Simulation summary

formula	case	functional	Hirshfeld charge of the reacting P atom (at the transition state) [e]	highest occupied level of the slab (after the step, with any gaseous product gone, relative to vacuum) [eV]	lowest unoccupied level of the slab (after the step, with any gaseous product gone, relative to vacuum) [eV]	change in the cell's outward dipole (after the step, with any gaseous product gone, from the surface before the step) [e Å]
β-Si3N4(0001) with 6.0 NH2 and 6.0 NH per nm²	reaction N-H* + P(NMe2)3 → N-P(NMe2)2* + HNMe2 (first ligand exchange), 1.50 nm² cell	r²SCAN+rVV10	0.31	-4.35	-0.62	-0.09